r2SCAN predicts that CdO [Fm-3m] (-1.6% biaxial strain in the (001) plane) has an E(ε) − E(0) of 4.939 meV/atom, an average in-plane stress (σ_xx + σ_yy)/2 (tensile > 0) of -3.959 GPa and a N(E) within ~0.2 eV of E_F of 0.038 states/eV per atom. PET-OMAD-S (machine-learned potential) gives SiSnO4 [P21/c] a bulk modulus K of 222 GPa. TM predicts that NbCoMo₄ [Cmmm] (cell parameters taken from NbWMo₄) has a magnetic moment per atom of 0.35 μ_B/atom. PET-OMat-S (machine-learned potential) gives delafossite PdCoO₂ a lowest zone-center optical phonon frequency (negative if imaginary) of 157.0 cm^-1. HSE06 predicts that HfAs [P4/nmm] has a lowest zone-center optical phonon frequency (negative if imaginary) of 51.88 cm^-1. LDA gives In4PAs3 [P-4m2] a cell volume per atom of 26.7 Å³/atom. When ZnS (phase not stated) is measured, the density is 4.088 g/cm³ (single crystal, 300 K). rVV10 gives ZnS [P6₂22] a D_calc of 4.366 g/cm^3, an average nearest-neighbor distance ⟨d_NN⟩ of 2.408 Å, an a of 3.820 Å, a cell length c of 8.796 Å and an average Zn-site bond length (2 nearest neighbors) of 2.408 Å. PBEsol predicts that InAl2GaBAs5 [Cm] has an enthalpy of formation of -0.18 eV atom⁻¹.